Computed values

Au4Zn3In in P4/mmm, tetragonal, neutral missing Zn atom (site 2 of 3), supercell size: 32 atoms, reference: pure elements
functional: GGA-PBEsol
formation enthalpy: 0.54 eV

WMo3Se7Te in Pm, monoclinic, neutral missing Se atom (site 7 of 7), supercell size: 24 atoms, reference: pure elements
functional: MACE-MPA-0 (machine-learned potential)
remark: doubtful: it includes the strain energy of another functional's geometry
formation enthalpy: 2.53 eV

PtNi5Al6 in Cmmm, orthorhombic, neutral interstitial C, supercell size: 36 atoms, reference: pure elements
functional: MS-PBEl
remark: doubtful: it includes the strain energy of another functional's geometry
formation enthalpy: 3.03 eV

LaZn3N3 in P6_3/mmc, hexagonal, neutral missing La atom, supercell size: 42 atoms, reference: pure elements
functional: GGA-PBEsol
remark: doubtful
formation enthalpy: 6.46 eV

Y2Pd5Si2 in P4/mmm, tetragonal, neutral missing Si atom, supercell size: 36 atoms, reference: pure elements
functional: r²SCAN
formation enthalpy: 2.35 eV

BeCd3Zn2Te6 in P1, triclinic, neutral missing Zn atom (site 2 of 2), supercell size: 24 atoms, reference: pure elements
functional: PET-MAD-S 1.6 (machine-learned potential)
formation enthalpy: 2.46 eV

Pd6NiCu in P4/mmm, tetragonal, neutral Ni antisite on the Cu site, supercell size: 32 atoms, reference: pure elements
functional: MACE-MPA-0 (machine-learned potential)
formation enthalpy: 0.37 eV

InGa7P2As6 in Cmm2, orthorhombic, neutral In antisite on the Ga site (site 1 of 5), supercell size: 32 atoms, reference: pure elements
functional: PET-OMAD-S (machine-learned potential)
formation enthalpy: 0.33 eV

Cd6HgS6Se in R3m, rhombohedral, neutral missing S atom (site 2 of 6), supercell size: 42 atoms, reference: pure elements
functional: GGA-PBEsol
formation enthalpy: 2.72 eV

Pd13Tl9 in P-3m1, neutral Pd vacancy (site 4 of 4), 44-atom cell, Tl-rich
functional: BEEF-vdW
remark: doubtful: it includes the strain energy of another functional's geometry
formation enthalpy: -0.06 eV

Co4PdSe8 in I-4m2, tetragonal, neutral missing Se atom (4-fold site), supercell size: 26 atoms, reference: pure elements
functional: HSE
remark: doubtful: it includes the strain energy of another functional's geometry
formation enthalpy: 1.92 eV

GaAl5N6 in P3m1, trigonal, neutral Al antisite on the Ga site, supercell size: 48 atoms, reference: pure elements
functional: AM05
remark: doubtful: it includes the strain energy of another functional's geometry
formation enthalpy: -1.72 eV

AgGa2Al5 in C2/m, neutral Ga vacancy, 32-atom cell, from the pure elements
functional: optB86b-vdW
remark: doubtful: it includes the strain energy of another functional's geometry
formation enthalpy: 0.41 eV

TaMo2Se2Te4 in P3m1, trigonal, neutral missing Te atom (site 4 of 4), supercell size: 36 atoms, reference: pure elements
functional: HSE
remark: doubtful: it includes the strain energy of another functional's geometry
formation enthalpy: 2.80 eV

Sn3GeSi10 in Cm, monoclinic, neutral missing Si atom (site 6 of 10), supercell size: 42 atoms, reference: pure elements
functional: DFT-LDA
remark: doubtful: it includes the strain energy of another functional's geometry
formation enthalpy: 2.51 eV

Mg4As3 in I-43d, cubic, neutral missing Mg atom, Mg-rich case, periodic cell with 56 atoms
functional: HSE
remark: doubtful: it includes the strain energy of another functional's geometry
formation enthalpy: 2.54 eV

BaH4O2Br2 in C2/c, monoclinic, neutral missing O atom, supercell size: 36 atoms, reference: pure elements
functional: r²SCAN
formation enthalpy: 3.49 eV

TiTa2Nb3Ru6 in I4mm, neutral Ta vacancy (next to 1 Nb, 8 Ru, 4 Ta and 1 Ti), 24-atom cell, from the pure elements
functional: r²SCAN
formation enthalpy: 2.11 eV

Y2FeCo3Si4 in P-4m2, tetragonal, neutral missing Co atom (site 3 of 3), supercell size: 40 atoms, reference: pure elements
functional: HSE
remark: doubtful: it includes the strain energy of another functional's geometry
formation enthalpy: 1.70 eV

YbRu2P2 in I4/mmm, tetragonal, neutral missing Yb atom, supercell size: 25 atoms, reference: pure elements
functional: HSE
remark: doubtful: it includes the strain energy of another functional's geometry
formation enthalpy: 3.26 eV

K2BaTa3O9 in P-3m1, neutral K vacancy, 30-atom cell, from the pure elements
functional: MS0
remark: doubtful: it includes the strain energy of another functional's geometry
formation enthalpy: 1.61 eV

Hg3ZnS2Se2 in Cmm2, orthorhombic, neutral missing S atom, supercell size: 32 atoms, reference: pure elements
functional: r2SCAN+SOC
remark: doubtful: it includes the strain energy of another functional's geometry
formation enthalpy: 1.80 eV

BaZnGa in P6_3/mmc, hexagonal, neutral missing Ga atom, supercell size: 24 atoms, reference: pure elements
functional: r²SCAN
formation enthalpy: 1.16 eV

Ta3WMo4 in P4/mmm, tetragonal, neutral missing Ta atom (site 1 of 2), supercell size: 32 atoms, reference: pure elements
functional: r²SCAN
formation enthalpy: 5.12 eV

PtS2O8 in C2/m, neutral O vacancy (site 3 of 3), 33-atom cell, from the pure elements
functional: r2SCAN+D3(BJ)
formation enthalpy: 2.43 eV

Mg2Rh3Ge2 in R-3m, rhombohedral, neutral Ge antisite on the Rh site (14-fold site), supercell size: 28 atoms, reference: pure elements
functional: HSE
remark: doubtful: it includes the strain energy of another functional's geometry
formation enthalpy: 2.11 eV

Sc6GeAs2Te3 in P-1, triclinic, neutral As antisite on the Te site (site 2 of 2), supercell size: 36 atoms, reference: pure elements
functional: optB88-vdW
remark: doubtful: it includes the strain energy of another functional's geometry
formation enthalpy: -0.18 eV

Hf3ZrO8 in Pm, neutral Zr-on-Hf antisite (site 3 of 3), 48-atom cell, from the pure elements
functional: HSE
remark: doubtful: it includes the strain energy of another functional's geometry
formation enthalpy: 0.05 eV

Ga5N4As in R3m, rhombohedral, neutral missing Ga atom (site 5 of 5), supercell size: 30 atoms, reference: pure elements
functional: HSE
remark: doubtful: it includes the strain energy of another functional's geometry
formation enthalpy: 4.23 eV

NbNi2Al in P63/mmc, neutral Al vacancy, 32-atom cell, from the pure elements
functional: HSE
remark: doubtful: it includes the strain energy of another functional's geometry
formation enthalpy: 3.67 eV

CaAu2In in Fm-3m, cubic, neutral Ca antisite on the Au site, supercell size: 32 atoms, reference: pure elements
functional: HSE
remark: doubtful: it includes the strain energy of another functional's geometry
formation enthalpy: 0.61 eV

LaIrCoSi2 in I-4m2, tetragonal, neutral missing Co atom, supercell size: 25 atoms, reference: pure elements
functional: SevenNet-0 (machine-learned potential)
formation enthalpy: 0.95 eV